{"compound": "Mn₃Mo₂Si", "space_group": "R3̄m, #166", "method": "r²SCAN with spin–orbit coupling", "magnetocrystalline anisotropy K [MJ/m³]": 0.40, "magnetocrystalline energy [meV per magnetic atom]": 0.066}
{"compound": "Al₃MnNb₁₂", "space_group": "Pmmm, #47", "method": "r²SCAN with spin–orbit coupling", "magnetocrystalline anisotropy K [MJ/m³]": 0.029, "magnetocrystalline energy [meV per magnetic atom]": 0.050}
{"compound": "Au₂FeSc₃", "space_group": "P4/mmm, #123", "method": "r²SCAN with spin–orbit coupling", "magnetocrystalline anisotropy K [MJ/m³]": 0.36, "magnetocrystalline energy [meV per magnetic atom]": 0.25}
{"compound": "AgMnZn₃", "space_group": "Cmcm, #63", "method": "r²SCAN with spin–orbit coupling", "magnetocrystalline anisotropy K [MJ/m³]": 0.15, "magnetocrystalline energy [meV per magnetic atom]": 0.068}
{"compound": "Co₃Mg₂Sn", "space_group": "P6₃/mmc, #194", "method": "r²SCAN with spin–orbit coupling", "magnetocrystalline anisotropy K [MJ/m³]": 2.72, "magnetocrystalline energy [meV per magnetic atom]": 0.52, "anisotropy field Ba [T]": 12, "dimensionless magnetic hardness (κ)": 3.19, "theoretical (BH)_max [kJ/m³]": 67}
{"compound": "CuMnNi₂", "space_group": "P4/mmm, #123", "method": "r²SCAN with spin–orbit coupling", "magnetocrystalline anisotropy K [MJ/m³]": -0.80, "magnetocrystalline energy [meV per magnetic atom]": -0.077}
{"compound": "Nb3Mn4Al", "space_group": "P4/mmm", "method": "r²SCAN with spin–orbit coupling", "magnetocrystalline anisotropy K [MJ/m³]": -0.32, "magnetocrystalline energy [meV per magnetic atom]": -0.12}
{"compound": "Na2PbVCl6", "space_group": "R3", "method": "r²SCAN with spin–orbit coupling", "magnetocrystalline anisotropy K [MJ/m³]": -0.0044, "magnetocrystalline energy [meV per magnetic atom]": -0.0069}
{"compound": "Fe₄Hf₅Zr", "space_group": "P4/mmm, #123", "method": "r²SCAN with spin–orbit coupling", "magnetocrystalline anisotropy K [MJ/m³]": 0.047, "magnetocrystalline energy [meV per magnetic atom]": 0.013}
{"compound": "Ni₅Pt₆Zn", "space_group": "Immm, #71", "method": "r²SCAN with spin–orbit coupling", "magnetocrystalline anisotropy K [MJ/m³]": 1.49, "magnetocrystalline energy [meV per magnetic atom]": 0.30, "anisotropy field Ba [T]": 8.0, "dimensionless magnetic hardness (κ)": 2.93, "theoretical (BH)_max [kJ/m³]": 44}
{"compound": "CoCrGe", "space_group": "P6₃/mmc, #194", "method": "r²SCAN with spin–orbit coupling", "magnetocrystalline anisotropy K [MJ/m³]": -0.72, "magnetocrystalline energy [meV per magnetic atom]": -0.17}
{"compound": "HO₂SrV", "space_group": "P4/mmm, #123", "method": "r²SCAN with spin–orbit coupling", "magnetocrystalline anisotropy K [MJ/m³]": -0.37, "magnetocrystalline energy [meV per magnetic atom]": -0.13}
{"compound": "FeCoGe4", "space_group": "Cmmm", "method": "r²SCAN with spin–orbit coupling", "magnetocrystalline anisotropy K [MJ/m³]": 0.045, "magnetocrystalline energy [meV per magnetic atom]": 0.014}
{"compound": "C₂H₈Cl₂MnN₄O₂", "space_group": "Iba2, #45", "method": "r²SCAN with spin–orbit coupling", "magnetocrystalline anisotropy K [MJ/m³]": 0.073, "magnetocrystalline energy [meV per magnetic atom]": 0.091}
{"compound": "AcMnIO6", "space_group": "P312", "method": "r²SCAN with spin–orbit coupling", "magnetocrystalline anisotropy K [MJ/m³]": 0.018, "magnetocrystalline energy [meV per magnetic atom]": 0.015}
{"compound": "CoGa₂MnPt₂Ti₂", "space_group": "P4̄m2, #115", "method": "r²SCAN with spin–orbit coupling", "magnetocrystalline anisotropy K [MJ/m³]": -1.19, "magnetocrystalline energy [meV per magnetic atom]": -0.43}